Compound  Symmetry  Method  Result
SrCaSn₃O₈  Cm, #8  B3LYP  G_H 47.79 GPa; modulus of elasticity (Hill average) 125.2 GPa; frequency of the highest optical mode at Γ in the computed cell 618.1 cm^-1; mixing energy relative to Ca₂Sn₃O₈ and Sr₂Sn₃O₈ in the C2/m structure 5.561 meV atom⁻¹; Poisson's ratio (Voigt–Reuss–Hill average) 0.310; longitudinal sound speed in the polycrystalline material 5.729 km/s
Ba₄Y₃LuO₁₀  Cm, #8  MACE-MPA-0 (machine-learned potential)  G_H 38.50 GPa; modulus of elasticity (Hill average) 100.6 GPa; frequency of the highest optical mode at Γ in the computed cell 607.7 cm^-1; mixing energy relative to Ba₂Lu₂O₅ and Ba₂Y₂O₅ in the Ima2 structure 0.052 meV atom⁻¹; Poisson's ratio (Voigt–Reuss–Hill average) 0.307; longitudinal sound speed in the polycrystalline material 4.972 km/s
Cs₂BaMnBr₆  P3̄m1, #164  DFT-PBEsol  G_H 5.66 GPa; modulus of elasticity (Hill average) 14.01 GPa; C11 16.30 GPa; C12 5.34 GPa; C13 3.05 GPa; C33 25.72 GPa
KVCl₆  R3̄, #148  DFT-PBEsol  G_H 4.85 GPa; modulus of elasticity (Hill average) 12.79 GPa; C11 15.25 GPa; C12 7.53 GPa; C13 9.59 GPa
Sr₃PbSe₄  P4/mmm, #123  SevenNet-0 (machine-learned potential)  G_H 20.57 GPa; modulus of elasticity (Hill average) 52.90 GPa; C11 67.58 GPa; C12 36.73 GPa; C13 18.79 GPa; C33 86.11 GPa
Co₄Pt₅  I4/mmm, #139  MACE-MPA-0 (machine-learned potential)  G_H 99.59 GPa; modulus of elasticity (Hill average) 262.9 GPa; C11 389.8 GPa; C12 152.9 GPa; C13 200.1 GPa; C33 308.7 GPa
BaZrN₂  P4/nmm, #129  PET-OMAD-S (machine-learned potential)  G_H 24.53 GPa; modulus of elasticity (Hill average) 68.20 GPa; C11 131.6 GPa; C12 126.2 GPa; C13 74.03 GPa; C33 132.5 GPa
Lu₄NO₃  Pm3̄m, #221  SevenNet-0 (machine-learned potential)  G_H 73.28 GPa; modulus of elasticity (Hill average) 190.7 GPa; C11 319.7 GPa; C12 79.88 GPa; C44 52.10 GPa; Poisson's ratio (Voigt–Reuss–Hill average) 0.301